First-principles data

reaction Ir(MeCp)(chd)* → Ir(chd)* + (MeCp)* on Ir(211) precovered with 1.6 (MeCp) per nm², 1.82 nm² cell, chd: 1,3-cyclohexadiene | r2SCAN+rVV10//rev-vdW-DF2 (remark: the same calculation in rev-vdW-DF2 missed its lab check on clean surfaces' barriers) | TS energy vs. gas-phase reactant -3.21 eV | TS energy shift, covered minus clean surface, gas-referenced 1.51 eV
the reaction Ni(dmap)2* → Ni(dmap)* + dmap* on Al/Ni-terminated NiAl(110) precovered with 1.8 CH3CH(CH2)CH3 per nm², 1.64 nm² cell, dmap: 1-dimethylamino-2-propoxide | optB88-vdW//rev-vdW-DF2 (remark: the same calculation in rev-vdW-DF2 missed its lab check on clean surfaces' barriers; the path may rise further; any barrier to entering the layer is left out; only an estimate, as no saddle converged; DFT didn't follow the whole path) | TS energy vs. gas-phase reactant -2.35 eV
the reaction Rh(EtCp)(cod)* → Rh(EtCp)* + cod* on Rh(211), cod: 1,5-cyclooctadiene | rev-vdW-DF2 (remark: this method missed its lab check; the barrier may be far too high, as the path may not begin at the reactant's lowest pose; DFT didn't follow the whole path) | TS energy vs. gas-phase reactant -2.82 eV
reaction MoCp(CO)2(NO)* → Mo(cyclo[CCHCHCHCH])(CO)2(NO)* + H* on Mo(110) precovered with 11.4 O per nm², 1.75 nm² cell | r2SCAN+rVV10//rev-vdW-DF2 (remark: the same calculation in rev-vdW-DF2 missed its lab check on clean surfaces' barriers; the layer has a lower arrangement that the search missed; the layer rearranges into a higher form than its reference, and a lower one may exist) | TS energy vs. gas-phase reactant -2.11 eV | TS energy shift, covered minus clean surface, gas-referenced 2.60 eV
the reaction HCOOH* → HCO* + OH* on Ru(10-15) precovered with 2.4 Me-amd per nm², 1.69 nm² cell, Me-amd: N,N'-dimethylacetamidinate | rev-vdW-DF2 (remark: this method missed its lab check on clean surfaces' barriers; any barrier to entering the layer is left out) | TS energy vs. gas-phase reactant -0.56 eV
Si3H8* dissociating to SiH3SiHSiH3* + H* on Ni/Si-terminated NiSi(111) at 1.3 iPr-amd/nm², 1.54 nm² cell, iPr-amd: N,N'-diisopropylacetamidinate | optB88-vdW//rev-vdW-DF2 (remark: the same calculation in rev-vdW-DF2 missed its lab check on clean surfaces' barriers; a lower path, on which other bonds change too, may exist) | TS energy vs. gas-phase reactant -0.12 eV
reaction CoCp(CO)2* → Co(cyclo[CCHCHCHCH])(CO)2* + H* on Co/Si-terminated CoSi(100) precovered with 2.6 N(CH3)2 per nm², 1.56 nm² cell | r2SCAN+rVV10//rev-vdW-DF2 (remark: the same calculation in rev-vdW-DF2 missed its lab check on clean surfaces' barriers; the slab's lower magnetic state isn't used) | TS energy vs. gas-phase reactant -2.04 eV | TS energy shift, covered minus clean surface, gas-referenced 0.39 eV
reaction Ru(tmm)(CO)3* → Ru(tmm)(CO)2* + CO* on Al-terminated RuAl(100) precovered with 5.0 C2H5 per nm², 1.61 nm² cell, tmm: trimethylenemethane | RPBE//rev-vdW-DF2 (remark: DFT didn't follow the whole path) | TS energy vs. gas-phase reactant 4.71 eV